HSE06 on r2SCAN+rVV10 geometries predicts that ZrO2 (polar orthorhombic, No. 29) doped with Y and V on 3.12% and 3.12% of the cation sites respectively (σ = 0, one Zr30YVO64 SQS supercell, coherent polarization reversal with polar/spacer layer exchange) (remark: not checked against measurements) has a polarization reversal barrier of 24.9 meV per formula unit. RPBE at r2SCAN's lattice predicts that Ge on Y's site next to interstitial H in cubic Y2O3 [Ia-3] (charge 0, C1 symmetry, local vibrational mode: the highest of 3, mainly a stretch of O-H) (remark: rough, as the stretch pulls hard on its neighbours) has an ω_harm of 2991 cm-1. PBEsol at r2SCAN's lattice gives the Cu_Zn-Li_i associate in wurtzite ZnO [P63mc] (charge 0, Cs symmetry, local vibrational mode: the 3rd highest of 7) (remark: its lab check passed, but had no case like this) an ω_harm of 617 cm-1. r2SCAN ΔSCF on r2SCAN+rVV10 geometries predicts that an N atom (bonded to 2 H and C, and to Si of the surface) of intact adsorbed aniline on bare β-Si3N4 (10-10) surface (coverage = 0.76/nm2) (remark: not checked against measurements; at best metastable, as a reacted form is lower; a bond of the surface opens) has a ΔBE(N 1s) vs. N bonded to 2 H and C in C6H5NH2(g) of 3.33 eV, an initial-state part of the N 1s shift (relative to N bonded to 2 H and C in gaseous aniline) of 4.60 eV and a final-state (screening) part of the N 1s shift (relative to N bonded to 2 H and C in gaseous aniline) of -1.27 eV. rev-vdW-DF2 gives H2 on the Si-terminated (110) surface of Mo3Si precovered with 8.9 Cl/nm² (surface cell area 1.35 nm²) a H–H bond length in the adsorbate of 0.75 angstrom. r2SCAN meta-GGA predicts that an O atom (bonded to 2 Ga; to 2 Ga and 1 Zn without the defect; 3.51 Å from the defect) at an O vacancy (charge +2; the missing O was bonded to 1 In, 1 Ga and 2 Zn; nearest metals Zn at 1.5 Å, Ga at 2.3 Å, In at 2.4 Å, Ga at 3.2 Å and Zn at 3.3 Å) in low-density a-InGaZnO4 (ρ = 5.53 g/cm³) (remark: such values missed their lab check; a learned potential made the glass) has an oxygen-17 quadrupolar coupling C_Q of 4.63 MHz and a quadrupolar asymmetry parameter ηQ of 0.75. r2SCAN on r2SCAN+rVV10 geometries predicts that an O atom (bonded to H and Si, and to Ir of the surface) of intact adsorbed SiMe3(OH) on bare Ir(111) (coverage 0.98 per nm²) has a ground-state Bader charge of O of -1.40 e, a Bader charge on O in the core-hole state, including the charge of the hole of -0.95 e and a Bader electrons gained by the adsorbate upon core-hole creation (overestimates the charge transfer) of 0.39. HSE06 on r2SCAN geometries gives an In atom (neighbours O at 2.05, 2.11, 2.11, 2.22 and 2.26 Å; nearest metal Ga at 2.91 Å; 2.28 Å from the defect) at an O vacancy (charge +2; the missing O was bonded to 1 In and 2 Ga; nearest metals In at 2.3 Å, Ga at 2.3 Å, Ga at 2.4 Å, In at 2.9 Å and In at 3.4 Å) in a-In–Ga–Zn–O with cation ratio In:Ga:Zn = 3:2:1 (remark: such values missed their lab check, which had only other elements; a learned potential made the glass; includes a lasting rearrangement of the glass; the sign means little, as η is near 1) a quadrupole coupling constant C_Q of ¹¹⁵In of -276 MHz and a quadrupolar asymmetry parameter ηQ of 0.97.